| Compound | Case | Theory | Remark | Lower limit of the common logarithm of the W(110)-to-SiO₂ uptake-rate ratio at 150 °C | Lower limit of the common logarithm of the W(110)-to-SiO₂ uptake-rate ratio at 250 °C | Lower limit of the common logarithm of the W(110)-to-SiO₂ uptake-rate ratio at 350 °C | Upper limit of the common logarithm of the uptake rate on W(110) divided by that on SiO₂, 150 °C | Upper limit of the common logarithm of the uptake rate on W(110) divided by that on SiO₂, 250 °C | Upper limit of the common logarithm of the uptake rate on W(110) divided by that on SiO₂, 350 °C |
|---|---|---|---|---|---|---|---|---|---|
| bare W(110) versus amorphous SiO2 with 4.1 OH per nm² | initial uptake of HfCl4 after the inhibitor 3-hexyne (100 Pa; a full layer wherever it stays), precursor at 10 Pa | transition-state theory on optB88-vdW//r²SCAN+rVV10 (no better than guessing on published processes) | r2SCAN+rVV10 missed its lab check on sticking probabilities; first steps on ideal surfaces, not a film's selectivity; one patch of a glass that a learned potential made; the limits are for a further step that takes 1 s or no time; the slab has a lower form; this approach missed its lab check on selectivity; uptake on W(110) may be too low | -28.8 | -26.7 | -25.2 | -19.6 | -16.8 | -14.9 |